Simulation summary

According to hybrid DFT (HSE06), the NiPdTe(0 1 0) surface in Pnma, #62 (3.7 Å thick layer) has a valence band maximum below the vacuum level of 4.94 eV.
According to DFT-PBEsol, the BaSiF6(0 0 1) surface in Fm-3m, #225 (12.8 Å thick layer) has a valence band maximum below the vacuum level of 8.28 eV.